{"formula": "Ca3Lu4O9", "sg": "No. 146", "xc": "r2SCAN", "refractive index n_⊥ for polarisation normal to c": 1.922, "refractive index for polarisation parallel to the c-axis": 1.936}